First-principles data

Na₃LiO₂ [Pn-3m] by MACE-MPA-0 (machine-learned potential) (remark: doubtful: the cell and its end members may not have kept one structure) -> energy of mixing from Li2O and Na2O in the Fm-3m structure 89.63 meV/atom